Calculated properties

v2-sregTM predicts that a neutral Sn monovacancy in TiNbSn4 [I4/mcm, tetragonal] (supercell of 24 atoms) has a DOS within ~0.4 eV of EF of 0.680 states/eV per atom.
mBEEF predicts that Ir3Cu [P4/mmm, tetragonal] has a DOS within ~0.4 eV of EF of 0.791 states/eV per atom.
HSE03 predicts that neutral Li on the Pt site in Li2PtAl [F-43m, cubic] (supercell of 64 atoms) has a DOS within ~0.4 eV of EF of 0.315 states/eV per atom.
r2SCAN+SOC predicts that a neutral C interstitial in HfTi3Al2C2 [P3m1, trigonal] (supercell of 32 atoms) has a DOS within ~0.4 eV of EF of 0.395 states/eV per atom.
r²SCAN gives a neutral Zn monovacancy in NiCuZnAl [P4mm, tetragonal] (supercell of 32 atoms) a DOS within ~0.4 eV of EF of 0.359 states/eV per atom.
PBEsol predicts that Y8GeTe3Se3 [R-3m] has a DOS within ~0.4 eV of EF of 0.450 states/eV per atom.
r²SCAN predicts that an In atom occupying a Si lattice site (next to 4 Nb, 9 Si and 1 Ti) in TiNb2Si6 [C222, orthorhombic] (substituted fraction x = 1/24) has a DOS within ~0.4 eV of EF of 0.274 states/eV per atom.
r²SCAN gives Au substituting for Ag in AgGa2Se4 [P-42m] (1 in 4) a DOS within ~0.4 eV of EF of 0.421 states/eV per atom.
r²SCAN predicts that TiMoAuAl [Pmmm, orthorhombic] has a DOS within ~0.4 eV of EF of 0.599 states/eV per atom.
r²SCAN gives neutral Zn on the La site (next to 4 Si and 3 Zn) in La2ZnSi [P21/m, monoclinic] (supercell of 32 atoms) a DOS within ~0.4 eV of EF of 0.816 states/eV per atom.
HSE06 gives a neutral Te monovacancy (8-fold site) in Ni6AlTe2 [Cm, monoclinic] (supercell of 36 atoms) a DOS within ~0.4 eV of EF of 0.493 states/eV per atom.
LDA gives a Co atom occupying a Cr lattice site in C15 TiCr2 (x_Co = 25%) a DOS within ~0.4 eV of EF of 1.120 states/eV per atom.